Computed values

Crystal & Space group & Case & Method & Remark & Result \\
\hline
reconstructed clean monoclinic HfO2(001) after O → 2 F replacement at a density of 5.7 per nm² & - & recoil ejection of HfF4 from the surface, 11.91 eV outward normal kick, whole HfF4 moiety with shared ligands, anchored by 3 Hf-O and 3 F-Hf bonds, Hf 1.69 Å below the highest atom, 1.06 nm² cell, 0 K, 1 trajectory & r2SCAN molecular dynamics & may be off, as the trajectory didn't conserve energy well & HfF4 center-of-mass kinetic energy along the surface normal at 20.04 fs 9.55 eV; HfF4 center-of-mass kinetic energy along the surface normal at 38.04 fs 7.14 eV; HfF4 center-of-mass kinetic energy along the surface normal at 62.04 fs 4.85 eV; HfF4 center-of-mass kinetic energy along the surface normal at 89.04 fs 3.25 eV; HfF4 center-of-mass kinetic energy along the surface normal at 123.65 fs 2.44 eV; HfF4 center-of-mass kinetic energy along the surface normal at 164.52 fs 1.85 eV \\
reaction of H3PO4 with Sn(OH)3–OSn(OH)3 (model compound for SnO2) that cleaves the Sn–O linkage in aqueous solution & - & microsolvated by 3 extra waters, 1 mol/L etchant, metal binds the entering ligand first & PBE0-D3(BJ)/SMD//B3LYP-D4 & this method missed its lab check; the change with temperature is unreliable; the metal has fewer neighbors than in many solids, so may react far more easily than its film; the metal may hold too few waters; ωB97M-V's barriers on metals are below measured ones; forms with a further bridge, which can be much lower, were left out & log10(k_Eyring/s⁻¹) per bond at 80 °C with 1 mol/L etchant 6.8 \\
cassiterite (SnO2) & - & Sb_Sn–Zn_Sn center, charge 0, spin 1/2, about Cs symmetry, nucleus: O with 2 Sn at 2.13 to 2.16 Å and 1 Zn at 2.27 Å, with the most spin & HSE06 & - & l = 1 component of the spin population in the atom's PAW sphere 0.725 electrons \\
BiSbTe3 & P2/m & Fe_Bi, atomically ordered alloy & DD-RSH-CAM & this charge state isn't settled & nearest-neighbour Fe–Te distance, charge state -1 2.89 Å; off-center displacement of Fe (charge state -1) 0.13 Å \\
α-cristobalite SiO2(101) with 4.9 single silanols per nm² & - & reaction Ge-O-H* + TiCl4 → Ge-O-TiCl3* + HCl (next cycle's ligand exchange; following O-H* + GeCl4 → O-GeCl3* + HCl and then O-GeCl3* + H2O → O-GeCl2(OH)* + HCl and then O-GeCl2(OH)* + H2O → O-GeCl(OH)2* + HCl and then O-GeCl(OH)2* + H2O → O-Ge(OH)3* + HCl; the grafted Ge is bonded to one O of the surface), 1.63 nm² cell & rev-vdW-DF2//r2SCAN+rVV10 & not checked against measurements & reactant Ead (negative for exothermic adsorption) -0.66 eV; final-state energy with the by-product desorbed, referenced to the isolated reactants -0.19 eV; E(adsorbed products before desorption) − E(separated reactants) -0.69 eV; desorption energy of the gas-phase product 0.51 eV \\
gaseous Ta(NtBu)(NMe2) & - & name: (tert-butylimido)(dimethylamido)tantalum & G0W0@ωB97X-D3(BJ)//ωB97X-D3(BJ) & not checked against measurements & ionization energy of occupied level 7, counted from the highest, degenerate levels grouped 12.9 eV; ionization energy of occupied level 8, counted from the highest, degenerate levels grouped 13.6 eV; ionization energy of occupied level 9, counted from the highest, degenerate levels grouped 13.7 eV; ionization energy of occupied level 10, counted from the highest, degenerate levels grouped 14.3 eV; ionization energy of occupied level 11, counted from the highest, degenerate levels grouped 15.0 eV; ionization energy of occupied level 12, counted from the highest, degenerate levels grouped 15.1 eV \\
hexagonal La2O3 & - & Zn_La, charge +2, spin 3/2, about C3v symmetry, nucleus: La with 7 O at 2.32 to 2.78 Å, 5.33 Å from the atom with the most spin, mean of 3 alike & HSE06 & a lower, rearranged state exists; the ground state is unsure; the isotropic part lacks core polarization & A_iso(¹³⁹La) 0.91 MHz; anisotropic ¹³⁹La hyperfine coupling constant b (A∥ = a + 2b) 0.45 MHz \\
near-interfacial O_i defect in a SiO2/Si3N4 stack & - & 5.8 Å into the amorphous SiO2 from interface 1, bonded to 1 O + 1 Si at charge 0, bonded to 2 Si at charge -2, Fermi level at the VBM of amorphous Si3N4, against O2 molecules & r2SCAN & one site in one model; the defect moves or rebonds away from this site; its depth differs with its charge; not checked against measurements & ΔEf, charge state -2 0.92 eV \\